compound; space group; theory; result
PuNiCs2O6; P-3m1, trigonal; r2SCAN+U; "mean Bader charge (Cs) 0.90 e; mean Bader charge (Ni) 1.32 e; mean Bader charge (Pu) 2.68 e; mean Bader charge (O) -0.97 e"
CuLa3O2Se3; Pnma, orthorhombic; r2SCAN; "electron density of states mass 2.2 m_e; effective density of conduction states at 300 K 8.4e+19 per cm³; distance to the next conduction band 0.00 eV; hole mass 0.61 m_e; hole density of states mass 0.93 m_e; effective density of valence states at 300 K 2.3e+19 per cm³"